{"compound": "CsSbO3(0001) surface", "space_group": "R-3, rhombohedral", "method": "r²SCAN+rVV10", "ionization potential (IP) [eV]": 3.84}
{"compound": "Te5O4F22(001) surface", "space_group": "I41/a, tetragonal", "method": "r²SCAN+rVV10", "ionization potential (IP) [eV]": 10.33}
{"compound": "Y4Zr3O12", "space_group": "P-1", "system": "(111) surface", "method": "DFT (r2SCAN)", "ionization potential (IP) [eV]": 6.34}
{"compound": "KBaVO4", "space_group": "Pnma", "system": "(101) surface", "method": "DFT (r2SCAN)", "ionization potential (IP) [eV]": 5.38}
{"compound": "CuLuSrS3(130) surface", "space_group": "Cmcm, orthorhombic", "method": "DFT (r2SCAN)", "ionization potential (IP) [eV]": 4.23}
{"compound": "SnZn2O4(100) surface", "space_group": "P4122, tetragonal", "method": "r²SCAN+rVV10", "ionization potential (IP) [eV]": 6.39, "experiment": "SnZn2O4 (Fd-3m): ionisation energy 7.94 eV"}
{"compound": "Te3SeO8(001) surface", "space_group": "P-1, triclinic", "method": "r²SCAN+D4", "ionization potential (IP) [eV]": 6.36}
{"compound": "PbZrO4", "space_group": "P2/c", "system": "(010) surface", "method": "r²SCAN+rVV10", "ionization potential (IP) [eV]": 7.29}